First-principles data

* bare NiSi(010), in the setting Pnma, whose b is the shortest axis, Cl atom (bonded to Si, and to Ni of the surface; one of 2 alike) of intact adsorbed SiMeCl3, coverage 0.89 per nm²: r2SCAN ΔSCF on r2SCAN+rVV10 geometries (remark: its lab check passed, but had no case like this; the thin slab distorts; the surface is metastable, as it has a lower form; at best metastable, as a reacted form is lower) Cl 2p3/2 binding energy (referenced to the Fermi level, calibrated to one measured line) 198.43 eV
* Si impurity in the Σ17 (410)/[001] symmetrical tilt grain boundary of fcc Cu, substituting for Cu 1.1 Å from the boundary plane, one solute atom per 0.79 nm²: r2SCAN (remark: this method missed its lab check) impurity segregation energy with respect to the substitutional position in bulk Cu (negative = attractive) -0.33 eV
* sulfur–chromium neutral-atom pair in isolation, lowest electronic state found, the interaction energy over the bare nuclei's repulsion: scalar-relativistic r2SCAN (remark: not checked against measurements) screening function χ at an internuclear separation of 1.8 Å -0.000777, screening function χ at an internuclear separation of 2 Å -0.00120
* hydroxylated monoclinic HfO2(-111), with 2.3 terminal OH and 2.3 bridging OH per nm², reaction O-Hf(NMe2)3* + O3 → O-Hf(NMe2)2(NMeCH2-OOOH)* (oxidant's insertion; following O-H* + Hf(NMe2)4 → O-Hf(NMe2)3* + HNMe2; the grafted Hf is bonded to two O of the surface), 1.31 nm² cell: RPBE//r2SCAN+rVV10 (remark: not checked against measurements; an electron probably moves on adsorption; its electronic state is in doubt; the surface has already gained unpaired spins) binding energy before reaction (negative if bound) -0.61 eV
* potassium–tin neutral-atom pair in isolation, lowest electronic state found, head-on collision, by centre-of-mass energy: scalar-relativistic r2SCAN (remark: not checked against measurements) turning-point distance for a collision energy of 1000 eV 0.598 Å, turning-point distance for a collision energy of 3000 eV 0.405 Å
* MgO, Mn_Mg, neutral, 5 unpaired electrons: r2SCAN onsite force constant Φ_ii of the manganese atom along any direction 12.1 eV/Å²
* a-SiO2 slab with 4.1 surface OH per nm², MoO2Cl2 adsorbed on a full inhibitor layer of pyridine (bound by pyridine → pyridine*; 2.1 per nm²), less one molecule per cell,, 1.45 nm² cell: optB88-vdW//r2SCAN+rVV10 (remark: not checked against measurements; one patch of a glass that a learned potential made; the slab has a lower form) E_ads of the molecule (negative = bound) -1.21 eV
* polar Pca2₁ phase of Hf0.5Zr0.5O2 with 6.25 cat.% Gd and compensating vacancies on 1.56% of O sites, (111) film at +1% biaxial strain, one quasi-random Hf15Zr15Gd2O63 cell, single domain, axis 1 the long one and 3 along the polarization as counted from fluorite: PBEsol (remark: not checked against measurements) piezoelectric modulus d33,f of a laterally clamped film along the surface normal -1.25 pm/V
* Chevrel-phase AgMo6S8, r2SCAN structure: r2SCAN + spin-orbit coupling product of bulk resistivity and electron mean free path for current along a, with constant mean free path 40.1 ×10⁻¹⁶ Ω m², c-axis ρ₀λ figure of merit in the constant-mean-free-path approximation 30.4 ×10⁻¹⁶ Ω m², resistivity times electron mean free path (same λ for all states, from the directional mean of the conductivity) 36.2 ×10⁻¹⁶ Ω m²
* gaseous Ru(C2H5)Cp(CO)2: PBE0-D3(BJ) μ_D 3.16 D, highest occupied molecular orbital energy -6.56 eV, computed HOMO–LUMO energy gap 5.86 eV, E_ZPE 441.0 kJ/mol, standard molar entropy at 298 K 464 J/(mol K)
* gaseous dicobalt octacarbonyl (Co2(CO)8), Co atom (bonded to 5 C and Co; one of 2 alike), isolated molecule: RPBE ΔSCF on r2SCAN+rVV10 geometries (remark: its calibration, in a metal, may not carry over; less sure for a transition metal in a compound) Co 2p3/2 ionization potential (IP, relative to vacuum, aligned to one experimental line) 787.12 eV
* a-Al2O3 slab with 7.2 surface OH per nm², full inhibitor layer of methanesulfonic acid (bound by MeSO3H + OH* → CH3SO3* + H2O), 1.11 nm² cell, 3.6 molecules per nm²: optB88-vdW//r2SCAN+rVV10 (remark: r2SCAN+rVV10 missed its lab check on layers' densities and losses; one patch of a glass that a learned potential made; the slab has a lower form) mean ΔE_r per molecule -1.01 eV, reaction energy of putting back the most weakly held molecule -0.71 eV
* GaAs, Na_Ga, charge -2, no free-carrier scattering, 1e20 defects/cm³: PBEsol (partly with r2SCAN force constants) + T-matrix and Boltzmann transport (remark: the same calculation in r2SCAN missed its lab check on dopants that give free carriers; the defect's scattering is probably a little low; rough, as an atom is too loosely held to be harmonic) LTC at 300 K with the defect modelled solely by changes in interatomic force constants 15.7 W/(m K)
* monolayer MoS2 supported on a monolayer of polar α-phase In2Se3, √7×√7 on 2×2 cells, rotated by 19°, the polar layer strained to fit, the polar layer's dipole away from MoS2, which lies on its sixfold side: HSE06-D3(BJ) on r2SCAN+rVV10 geometries (remark: not checked against measurements) step in the planar-averaged electrostatic potential, upper vacuum minus lower -1.233 V
* gas-phase reaction Al(NiPr2)3 → AlH(NiPr2)2 + iPrN=CMe2: PBE0-D3(BJ) (remark: not checked against measurements) ΔrH(298 K) 130.2 kJ/mol, ΔrS(298 K, 1 bar) 232 J/(mol K)
* perovskite SrTiO3 with 1 Ba for Sr in 4 formula units, (001) film at -2% biaxial strain, space group Cmm2, pseudocubic axes a ≤ b, single domain at 0 K and fixed strain: PBEsol (remark: the same calculation in r2SCAN+rVV10 missed its lab check; for one orientation of the dopants; the cell is polar, so this may be a frozen ferroelectric's response; omits the quantum motion that keeps real SrTiO3 non-polar) lowest principal static dielectric constant 49.2, second-largest principal static dielectric constant 113, ε_static (largest eigenvalue) 146
* MoP (P-6m2), substrate-free layer, 0.8 nm thick, parallel to the (0001) plane, 5 atomic layers, both faces Mo-terminated: r2SCAN (remark: magnetic here, unlike the bulk, perhaps spuriously; functionals differ widely on its moments) N(E_F) 0.692 states/(eV atom)
* a-InGaZnO4 (low density, 4.75 g/cc), O atom (bonded to 3 In and 1 Ga; 3.12 Å from the defect) at an O vacancy (charge 0; the missing O was bonded to 1 In, 1 Ga and 1 Zn; nearest metals In at 1.6 Å, Ga at 1.7 Å, Zn at 1.8 Å, In at 3.7 Å and Zn at 4.0 Å): LAK on r2SCAN geometries (remark: such values missed their lab check; a learned potential made the glass) C_Q (e²qQ/h) of ¹⁷O -2.82 MHz
* bare (0001)-oriented ruthenium surface, Si atom (in Cl3Si; bonded to 3 Cl, and to 2 Ru of the surface) of reacted SiCl4 (split into Cl3Si (on Ru) and Cl (on Ru)), coverage 0.99 per nm²: r2SCAN on r2SCAN+rVV10 geometries (remark: other products may be lower) Bader charge on Si in the ground state 1.94 e, net Bader charge of the core-ionized silicon atom, core-hole charge included 1.17 e, Bader electrons gained by the adsorbate upon core-hole creation (overestimates the charge transfer) 1.11
* gaseous SnMe3(CH2SiMe3)⁺, doublet, cation of: trimethyl(trimethylsilylmethyl)tin: ωB97X-D3(BJ) zero-point energy 6.712 eV
* the reaction NbI* → Nb* + I* on Si-terminated NbSi2(10-12): r2SCAN+rVV10//rev-vdW-DF2 (remark: the same calculation in rev-vdW-DF2 missed its lab check) transition-state energy relative to the adsorbed reactant 0.81 eV
* SrTiO3 (Pm-3m), cubic perovskite structure, in tension along [110], other stresses relaxed: r2SCAN (remark: in r2SCAN the structure is unstable, or nearly so, even before it's strained; run without spin, though a magnetic state lies lower at the highest stress; on a k-mesh that may miss the band edges) computed band-gap energy at 12.5% tensile elongation 1.68 eV, computed band-gap energy at 15% tensile elongation 1.51 eV, computed band-gap energy at 17.5% tensile elongation 1.29 eV, computed band-gap energy at 20% tensile elongation 1.07 eV, computed band-gap energy at 22.5% tensile elongation 0.86 eV, computed band-gap energy at 25% tensile elongation 0.66 eV
* AlN, C_i, charge 0, spin 1, about Cs symmetry, nucleus: N with 1 C at 1.31 Å and 2 Al at 1.81 to 1.86 Å, 1.31 Å from the atom with the most spin: HSE06 (remark: the ground state is unsure) principal component of A(¹⁴N) with the smallest absolute value 7.27 MHz, intermediate-magnitude principal value of the ¹⁴N hyperfine tensor -9.75 MHz, ¹⁴N hyperfine A-tensor eigenvalue with the largest absolute value 26.3 MHz, part of the ¹⁴N hyperfine constant a_iso due to core-electron spin polarization -17.2 MHz
* the reaction Ir(C2H4)F5* → IrF5* + C2H4* on Al/Ir-terminated IrAl(110): RPBE//rev-vdW-DF2 (remark: only an estimate, as no saddle converged) transition-state energy relative to the adsorbed reactant 0.37 eV